DFT results

formula; space group; method; bulk modulus B_0 [GPa]
monoclinic scandium vanadium oxide (ScV₃O₉); C2/c, No. 15; r2SCAN; 34
orthorhombic copper tantalum sulfide (CuTaS₃); Pnma, No. 62; r2SCAN; 49
Ir2Pt3; R-3m; r2SCAN; 306
hexagonal titanium platinum boride (Ti₅PtB₈); P6̄m2, No. 187; r2SCAN; 242
cubic lanthanum aluminum oxide (La₃AlO); Pm3̄m, No. 221; r2SCAN+rVV10; 73
orthorhombic Y₁₂Si₂₄N₄₃; Cmm2, No. 35; r2SCAN; 139
Sc9Mg3B12F2; P31m; r2SCAN; 113
monoclinic CaYFeNbO₆; P2₁, No. 4; r2SCAN; 164
triclinic magnesium vanadium oxide (MgVO₃); P1̄, No. 2; r2SCAN; 174
tetragonal Mn-Fe-Ga compound MnFeGa₂; P4/mmm, No. 123; r2SCAN; 122
trigonal calcium hafnium oxide (Ca₂Hf₇O₁₆); P3̄1c, No. 163; r2SCAN; 195
trigonal W₈Se₁₁S₁₄; P3̄, No. 147; r2SCAN+rVV10; 43
monoclinic lanthanum vanadium oxide (La₃V₂O₇); C2/m, No. 12; r2SCAN; 156
orthorhombic Cs₄B₅C₂₅; Amm2, No. 38; r2SCAN; 98
tetragonal titanium zinc germanide (TiZnGe); I4/mmm, No. 139; r2SCAN; 122
rhombohedral sodium calcium silicide (NaCa₃Si₈); R3̄m, No. 166; r2SCAN; 62
orthorhombic Ti-Re-Au-Hg compound Ti₃Re₂AuHg; Cmmm, No. 65; r2SCAN; 177
Li2MgGeSe4; Pmn21; r2SCAN+rVV10; 37
orthorhombic lithium iron vanadium oxide (LiFeVO₄); Imma, No. 74; r2SCAN+U; 126
rhombohedral thallium barium oxide (Tl₂Ba₃O₄); R3̄m, No. 166; r2SCAN; 36
TlSbO2; C2/c; r2SCAN+rVV10; 28
tetragonal Hf₂O₃Se; P4/nmm, No. 129; r2SCAN+rVV10; 164
trigonal thorium aluminum silicide (ThAl₂Si₂); P3̄m1, No. 164; r2SCAN; 93
orthorhombic Fe-Pd compound Fe₅Pd; Cmmm, No. 65; r2SCAN; 176